crystal	case	functional	remark	Sc(film)–Ti(electrode) contacts per unit interface area [per nm²]	shortest contact distance between film Sc and electrode Ti atoms [Å]	average length of interfacial contacts between Sc atoms of the film and Ti atoms of the electrode [Å]	Al(film)–Ti(electrode) contacts per unit interface area [per nm²]	shortest contact distance between film Al and electrode Ti atoms [Å]	average length of interfacial contacts between Al atoms of the film and Ti atoms of the electrode [Å]
short-circuited TiN(111)/Al0.67Sc0.33N(0001)/TiN(111) capacitor with a wurtzite film and Ti-terminated electrodes	8 cation planes thick, ordered alloy with zigzag chains of the rarer cation, rock-salt TiN strained to fit the film, abrupt single-domain model, with 1 N removed and 1 O added for each outermost cation at its top interface, polarized away from the top interface, at the interface that the polarization points toward	r²SCAN+rVV10	not checked against measurements; the electrode is strained by up to 5.6%	25.3	2.78	3.68	21.7	3.00	3.02